When a Zn atom (bonded to 4 O at 1.92 to 2.11 Å) in amorphous oxide with a metal composition of In:Ga:Zn = 4:2:3 (defect-free, quenched sample 6) is calculated with r2SCAN with semicore states (remark: such values missed their lab check; a learned potential made the glass), the quadrupole coupling C_Q of ⁶⁷Zn is 53.8 MHz. When diffusion of the Si self-interstitial along the coincidence interface of Si-terminated CoSi2(111) with N-terminated WC-type TaN(0001) (matched at 7:12 surface cells, rotated by 10.9°, TaN strained by -2.2% and -2.2%) is calculated with r²SCAN (remark: this method missed its lab check; an idealized interface; a path might leave an antisite behind; a lower structure may exist; the clean interface may be only metastable), the migration barrier (along [-101]) is 2.20 eV and the migration barrier (along [1-21]) is 2.20 eV. We ran r2SCAN ΔSCF on r2SCAN+rVV10 geometries on a surface O atom (bonded to H and Si, and to Ga of the adsorbate; level with the adsorbate-free surface's top heavy atom) beside the adsorbed product of the step Ga-O-H* + HfCl4 → Ga-O-HfCl3* + HCl (earlier: GaMe3 binds at O-H and loses Me as CH4, then H2O replaces the grafted group's Me with OH, releasing CH4 (twice)) on OH-terminated α-cristobalite SiO<sub>2</sub>(101) bearing 4.9 single Si–OH groups per square nanometer (coverage 0.61 per nm²) (remark: its lab check passed, but had no case like this; the product may have lower forms) and found that its core-level O 1s binding energy (from the vacuum level of the adsorbate-free surface, calibrated to one measured line) is 539.93 eV, its core-level O 1s binding-energy shift (relative to the substrate's own line) is 1.96 eV, its initial-state part of the O 1s shift (relative to the substrate's own line) is 1.76 eV and its final-state (screening) part of the O 1s shift (relative to the substrate's own line) is 0.20 eV. When one H2 molecule in amorphous silicon oxyfluoride (SiOF) whose F atomic fraction is 7% (represented by Si<sub>36</sub>F<sub>8</sub>O<sub>68</sub>) (at one cell's bottleneck, in a ring of 8 Si and 8 O atoms, centred 2.4 Å from the nearest atom of the undisturbed glass, closest contact H to O 2.51 Å) is calculated with r2SCAN+rVV10 (remark: the glass is a bond-switching model), the length of the hop over the barrier is 4.6 Å, the largest net move of an atom of the glass in the hop over the barrier is 0.1 Å, the barrier of that single hop from its shallower side (at coarser settings) is 0.14 eV and the barrier of that single hop from its deeper side (at coarser settings) is 0.22 eV. We ran HSE on a Si dangling bond (backed by three Si, a centre of the Pb family) near the interface of Si(110)/SiO<sub>2</sub>/HfO<sub>2</sub> system (0.9 Å into the Si from interface 4, the lower (110) face of Si against SiO2) (remark: one site in one model; this method failed its lab check) and found that its vertical level above valence band of Si (charge +1 to 0) is 0.41 eV, its relaxation energy after the vertical transition (charge +1 to 0) is 0.22 eV, its vertical level above valence band of Si (charge 0 to +1) is -0.11 eV, its relaxation energy after the vertical transition (charge 0 to +1) is 0.30 eV and its mass-weighted displacement ΔQ between the charge states (+1/0) is 2.6 amu^½ Å. We ran PBEsol + Boltzmann transport with a constant mean free path on YPtAl intermetallic (Pnma) (r2SCAN structure, axes b < a < c) (remark: not checked against measurements) and found that its transverse orbital magnetoresistance Δρ/ρ (averaged over three axes, with field times mean free path at 100 T nm) is 2.2 %, its transverse orbital magnetoresistance Δρ/ρ (averaged over three axes, with field times mean free path at 1000 T nm) is 47 %, its longitudinal orbital magnetoresistance Δρ/ρ (averaged over three axes, with field times mean free path at 100 T nm) is 0.91 % and its longitudinal orbital magnetoresistance Δρ/ρ (averaged over three axes, with field times mean free path at 1000 T nm) is 15 %. We ran transition-state theory on rev-vdW-DF2//r2SCAN+rVV10 on the reaction H* + H* → H2(g) (recombinative desorption) at the two atoms of one dimer (Ge-H and Ge-H) on unrelaxed (coherent) Ge<sub>0.875</sub>Sn<sub>0.125</sub>(001)-(2×1) layer with the in-plane lattice of Ge, −1.9% strain, H-terminated surface (2.56 nm² cell) (remark: r2SCAN+rVV10 missed its lab check on barriers; one random arrangement of the alloy) and found that its log10 of the rate constant of crossing the barrier in s⁻¹ (300 °C) is -1.3, its log10 of the rate constant of crossing the barrier in s⁻¹ (400 °C) is 0.9 and its log10 of the rate constant of crossing the barrier in s⁻¹ (500 °C) is 2.6. When the reaction ScCp3(g) + 6 Al(CH3)3(g) → Al3Sc(s) + 3 AlCp(g) + 18 CH3(g) is calculated with r2SCAN+rVV10//rev-vdW-DF2 (remark: this method missed its lab check, putting depositions too far uphill), the electronic reaction energy is 33.76 eV, the reaction free energy with each gas at 1 bar (200 °C) is 23.15 eV, the reaction free energy with each gas at 1 bar (300 °C) is 21.28 eV and the reaction free energy with each gas at 1 bar (400 °C) is 19.44 eV. When the Nb + O⁺ dissociation channel of gas-phase NbO⁺ is calculated with ωB97M-V//ωB97X-D3(BJ) (remark: not checked against measurements), the dissociation energy at 0 K is 14.19 eV. We ran LAK on r2SCAN geometries on bulk GaAs (F-43m) in which 3.12% of the gallium sites are occupied by germanium (impurity density 6.9×10²⁰ cm⁻³) (periodic array of neutral dopants, at the undoped r2SCAN lattice, no spin-orbit coupling) (remark: not checked against measurements; the sampled k-points may miss some valleys) and found that its Fermi level above the conduction band edge (undoped host with as many electrons in jellium) is 0.592 eV. When the reaction GeH3SiH3(g) → GeH2SiH3* + H* (dissociative adsorption) at the two atoms of one dimer (bare Si and bare Si) on clean Si(001)-2×1 (2.36 nm² cell) is calculated with r2SCAN+rVV10, the Ge-Si distance at the transition state (a bond that the reaction forms) is 3.01 Å, the H-Si distance at the transition state (a bond that the reaction forms) is 1.58 Å and the Ge-H distance at the transition state (a bond that the reaction breaks) is 1.85 Å. When the reaction of adsorbed Hf(NH<sub>2</sub>)I<sub>2</sub> to give adsorbed Hf(HI)(NH)I on a slab of HfN(100) terminated by Hf/N is calculated with r2SCAN+rVV10//rev-vdW-DF2 (remark: this method puts whole depositions too far uphill; the program warned about an electronic state), the reaction energy (each species adsorbed separately) is 2.34 eV. When gaseous HfMeCl2⁻ (singlet, anion of: dichloro(methyl)hafnium) is calculated with ωB97X-D3(BJ), the zero-point energy is 0.953 eV, the lowest harmonic wavenumber is 50 cm-1 and the highest harmonic wavenumber is 3090 cm-1. We ran HSE06+rVV10 on r2SCAN+rVV10 geometries on a single Ti atom on unsupported pristine trigonal-prismatic (1H) monolayer WSe<sub>2</sub> at 6% equibiaxial tensile strain (remark: not checked against measurements; may not be converged; the highest hop lies on one face, not in the crossing; assumes that the spin changes freely) and found that its barrier to pass through the sheet from its deepest site is 3.32 eV. We ran HSE on Ge-vacancy-assisted migration of Ge-site Se in Ge (path: the lowest for long-range travel, charge -2) (remark: the same calculation in r2SCAN missed its lab check) and found that its migration volume (positive if pressure raises the barrier) is -3.1 Å³, its slope of the migration barrier with tensile biaxial strain in the (001) plane (minimum over orientations) is 11 meV/%, its slope of the migration barrier with tensile biaxial strain in the (001) plane (maximum over orientations) is 28 meV/%, its slope of the migration barrier with tensile strain under uniaxial stress along [110] (minimum over orientations) is -21 meV/% and its slope of the migration barrier with tensile strain under uniaxial stress along [110] (maximum over orientations) is 36 meV/%. When an isolated pair of neutral Cu and Bi atoms (lowest electronic state found, head-on collision, by centre-of-mass energy) is calculated with scalar-relativistic PBE0 (remark: not checked against measurements; lacks spin-orbit coupling, which matters here), the distance of closest approach (at 1 eV) is 1.923 Å, the distance of closest approach (at 3 eV) is 1.821 Å, the distance of closest approach (at 10 eV) is 1.632 Å, the distance of closest approach (at 30 eV) is 1.412 Å and the distance of closest approach (at 100 eV) is 1.150 Å.